Calculated properties

Nb5B6(131) surface [Cmmm] / r2SCAN (remark: on (131), next to B and Nb) / r2SCAN E_act for H2_ads dissociation 0.28 eV / H2 dissociation TS energy (r2SCAN) -0.16 eV / adsorption energy ΔE_ads of H2 dissociated into neighboring fragments, calculated with r2SCAN -0.48 eV